I atom loss from gas-phase CF2I⁻ to give CF2⁻ by ωB97M-V//ωB97X-D3(BJ) (remark: not checked against measurements) => dissociation energy at 0 K 3.03 eV
gas-phase dissociation Rh(OMe)2⁻ (rearranged) → Rh(OMe)⁻ + OCH3 by ωB97M-V//ωB97X-D3(BJ) (remark: not checked against measurements; a ground state's spin is unsure; spin-contaminated) => dissociation energy at 0 K 3.73 eV
gas-phase fragmentation pathway [HF]⁺ → [H]⁺ + F by ωB97M-V//ωB97X-D3(BJ) (remark: not checked against measurements) => dissociation energy at 0 K 3.33 eV
the gas-phase dissociation W(O)H⁺ → WH⁺ + O by ωB97M-V//ωB97X-D3(BJ) (remark: not checked against measurements) => dissociation energy at 0 K 7.09 eV
gas-phase unimolecular decomposition of the GeCl3(OSiH3) cation to GeCl2(OSiH3) + Cl⁺ by ωB97M-V//ωB97X-D3(BJ) (remark: not checked against measurements; the ion is at best metastable) => dissociation energy at 0 K 6.35 eV
gas-phase unimolecular decomposition of the CHClBr cation to CHBr + Cl⁺ by ωB97M-V//ωB97X-D3(BJ) (remark: not checked against measurements; a ground state's spin is unsure) => dissociation energy at 0 K 8.52 eV
the gas-phase dissociation WH2F⁺ → WH2⁺ (rearranged) + F by ωB97M-V//ωB97X-D3(BJ) (remark: not checked against measurements) => dissociation energy at 0 K 5.67 eV
removal of one neutral hydrogen atom from Si3H8⁺ in vacuum to leave SiH(SiH3)2⁺ by ωB97M-V//ωB97X-D3(BJ) (remark: not checked against measurements) => dissociation energy at 0 K 1.82 eV
gas-phase dissociation In(tBu)3⁺ → In(tBu)2⁺ + tBu by ωB97M-V//ωB97X-D3(BJ) (remark: not checked against measurements) => dissociation energy at 0 K 0.83 eV
gas-phase dissociation Ru(dmpd)⁻ → Ru⁻ + dmpd, dmpd: 2,4-dimethylpentadienyl by ωB97M-V//ωB97X-D3(BJ) (remark: not checked against measurements; an atom's spin-orbit lowering may be too small) => dissociation energy at 0 K 2.57 eV
gas-phase reaction MoO2ClI⁻ → MoO2I + Cl⁻ by ωB97M-V//ωB97X-D3(BJ) (remark: not checked against measurements) => dissociation energy at 0 K 3.47 eV
removal of one neutral chlorine atom from B(GeH3)Cl2⁺ in vacuum to leave B(GeH3)Cl⁺ by ωB97M-V//ωB97X-D3(BJ) (remark: not checked against measurements) => dissociation energy at 0 K 2.32 eV
reaction V(NH2)2⁺(g) → V(NH2)(g) + NH2⁺(g) by ωB97M-V//ωB97X-D3(BJ) (remark: not checked against measurements) => dissociation energy at 0 K 7.87 eV
gas-phase unimolecular decomposition of the TiF4 cation to TiF3 + F⁺ by ωB97M-V//ωB97X-D3(BJ) (remark: not checked against measurements) => dissociation energy at 0 K 8.62 eV
gas-phase dissociation RhCp(CO)(NCMe)⁻ (rearranged) → RhCp(NCMe)⁻ + CO, NCMe: acetonitrile by ωB97M-V//ωB97X-D3(BJ) (remark: not checked against measurements; spin-contaminated) => dissociation energy at 0 K 2.20 eV
S atom loss from gas-phase WS2⁻ to give WS⁻ by ωB97M-V//ωB97X-D3(BJ) (remark: not checked against measurements; a ground state's spin is unsure) => dissociation energy at 0 K 5.99 eV